Calculated properties

[HSE06 with spin-orbit coupling] Ba2Ag2PbBi2Mg2Te6 (R-3m): narrowing of HSE06's band gap by spin-orbit coupling = 0.17 eV, band gap by HSE06 without spin-orbit coupling = 0.17 eV